GeSi4C5 [P3m1], +0.5% biaxial strain in the (0001) plane by DFT (PBEsol) => hole eff. mass (directional harmonic avg.) 0.565 m_0, strain energy per atom 0.992 meV atom⁻¹, average in-plane stress (tensile positive) 2.926 GPa
BaPbZr2O6 [P4/mmm], -4.5% [110] uniaxial strain, lateral dimensions fixed by revPBE => hole eff. mass (directional harmonic avg.) 1.545 m_0, strain energy per atom 26.25 meV atom⁻¹, σ_uniaxial (tensile > 0) -12.90 GPa
ordered InSe0.75S0.25 [P3m1], 0% unlike-species pairs, P3m1 ordering by PBE+D3(BJ) => hole eff. mass (directional harmonic avg.) 0.139 m_0, total energy minus that of the P3m1 configuration in which 17% of pairs are unlike -0.285 meV atom⁻¹
Rb2BiCuCl6 [Fm-3m] by DFT (PBEsol) => hole eff. mass (directional harmonic avg.) 0.429 m_0
geikielite (MgTiO3) [R-3], -2% uniaxial strain along [11-20] by DFT (PBE) (remark: doubtful) => hole eff. mass (directional harmonic avg.) 1.820 m_0
GeC3O8 [C2], +3% [100] uniaxial strain, lateral dimensions fixed by DFT (PBEsol) => hole eff. mass (directional harmonic avg.) 2.029 m_0, strain energy per atom 3.160 meV atom⁻¹, σ_uniaxial (tensile > 0) 4.442 GPa
BiSH [P4/nmm] by PBE+D3 => hole eff. mass (directional harmonic avg.) 0.493 m_0
B6N5Sb [R32] by DFT-LDA => hole eff. mass (directional harmonic avg.) 0.330 m_0
MgZnSe2 [Cm], +1.6% biaxial strain in the (100) plane by DFT (PBEsol) => hole eff. mass (directional harmonic avg.) 0.409 m_0, strain energy per atom 3.111 meV atom⁻¹, average in-plane stress (tensile positive) 1.333 GPa
PbSe, isolated sheet by LAK => hole eff. mass (directional harmonic avg.) 0.143 m_0
LaYAl2O6 [Pm] by SCAN (remark: doubtful) => hole eff. mass (directional harmonic avg.) 1.823 m_0
Sc2GaAlO6 [Cm] by DFT (PBEsol) (remark: doubtful) => hole eff. mass (directional harmonic avg.) 2.201 m_0
rock-salt CsI, (001) plane strained biaxially by +1.5% by DFT (PBE) => hole eff. mass (directional harmonic avg.) 1.234 m_0
ordered CaCl1.5Br0.5 [P3m1] by PBE+D3(BJ) => hole eff. mass (directional harmonic avg.) 1.501 m_0, shear modulus (VRH average) 9.15 GPa, Hill-averaged Young's modulus 23.20 GPa, elastic stiffness c11 46.55 GPa, elastic stiffness c12 12.25 GPa
In3ScAl2N6 [P31m], -2.4% uniaxial strain along [11-20], other dimensions held by DFT (PBE) => hole eff. mass (directional harmonic avg.) 0.498 m_0, strain energy per atom 6.002 meV atom⁻¹, σ_uniaxial (tensile > 0) -5.820 GPa
Cu2InAlO4 [C2/m] by DFT (PBEsol) (remark: doubtful) => hole eff. mass (directional harmonic avg.) 2.736 m_0
YSeH [P-6m2], +1.5% biaxial strain in the (0001) plane, other dimensions held by mBJ+SOC => hole eff. mass (directional harmonic avg.) 0.304 m_0
SnS2, isolated sheet, biaxial in-plane strain ε = +4.5% by DFT (PBEsol) => hole eff. mass (directional harmonic avg.) 1.838 m_0, strain energy per atom 39.39 meV atom⁻¹, mean in-plane stress (σ_xx + σ_yy)/2 (negative in compression) 3.333 N/m
Pb2ZrTiO6 [P4/mmm] by DFT (PBEsol) => hole eff. mass (directional harmonic avg.) 0.431 m_0, shear modulus (VRH average) 89.30 GPa, Hill-averaged Young's modulus 229.7 GPa, elastic stiffness c11 297.6 GPa, elastic stiffness c12 136.8 GPa; vs lab value: PbZr0.5Ti0.5O3 (alloy): shear modulus = 30 GPa (ceramic, sample possibly porous)
In2AlGaMg2O8 [Pm], ε_[001] = +3%, uniaxial by DFT (PBE) (remark: doubtful) => hole eff. mass (directional harmonic avg.) 2.496 m_0
ordered MoS1.5Se0.5 [P-3m1], +4.5% shear deformation between [1-100] and [11-20] by DFT-LDA => hole eff. mass (directional harmonic avg.) 0.828 m_0
TiSi5N8 [F-43m] by DFT (PBEsol) => hole eff. mass (directional harmonic avg.) 0.828 m_0, shear modulus (VRH average) 179.0 GPa, Hill-averaged Young's modulus 444.3 GPa, elastic stiffness c11 450.1 GPa, elastic stiffness c12 204.2 GPa
BaPbN2C2S2Cl2 [Pm] by DFT-LDA (remark: doubtful) => hole eff. mass (directional harmonic avg.) 0.925 m_0
PbHg4Se5 [Imm2] by vdW-DF2 => hole eff. mass (directional harmonic avg.) 1.715 m_0